Computed values

Crystal	Symmetry	System	Theory	Calculated bandgap [eV]
BiLaO3	R3c	-	mBJ	4.25
AlGa2Zr6 (10-10)	P-62m	slab thickness = 19.5 Å	HSE06	0.00